With r²SCAN, we obtain for Ce2CoRu3 (#166) an unscreened Drude plasma frequency ħω_p of 3.13 eV, a smallest principal Drude plasma energy ħω_p of 3.06 eV, a lowest bulk plasmon energy of 11.45 eV, a plasmonic figure of merit −ε′/ε″ at 633 nm of 0.19, a solar-weighted absorptance of an optically thick sample of 33 % and a visible light transmittance of a 10 nm film of 12 %.
Calculations on Cs2Rb3TlI6 (#12) with r2SCAN+rVV10 yield a mean Bader charge on cesium atoms of 0.80 e, a mean Bader charge on rubidium atoms of 0.82 e, a mean Bader charge on thallium atoms of 0.62 e and a mean Bader charge on iodine atoms of -0.78 e.
Calculations on CoSn2F11 (#72) with HSE06 yield a highest Co on-site moment magnitude within atom-centered spheres of 3.18 Bohr magnetons and a highest F on-site moment magnitude within atom-centered spheres of 0.12 Bohr magnetons.
Calculations on SbAs2P (#6) with r2SCAN+rVV10 yield an absorption cross section per particle volume (C_abs/V) for a small sphere immersed in water, 400 to 700 nm of 7.7 μm²/μm³ and an absorption cross section per particle volume (C_abs/V) for a small sphere immersed in water, 700 to 1350 nm of 2.0 μm²/μm³.
Calculations on KTl2MnBr6 (#2) with r2SCAN+U+rVV10 yield an energy above the hull (EAH) of 94 meV atom⁻¹, a crystallographic density D_x of 5.01 g cm⁻³ and an E_form (SOC) of -1.068 eV/atom.
Calculations on Na3AgH4 (#31) with r²SCAN yield a conduction-band effective mass of 0.69 m_e.
Calculations on Sn4TeSe2S (#10) with r2SCAN+rVV10 yield a C44 of 49.4 GPa, a C55 of 49.7 GPa, a C66 of 33.6 GPa, a C15 of -23.1 GPa, a C25 of 21.8 GPa and a C35 of 0.5 GPa.
Calculations on NbZnAl (#74) with r²SCAN yield a real relative permittivity (n² − k²) at 633 nm of 5.9 and an imaginary part of the dielectric constant at a wavelength of 633 nm of 22.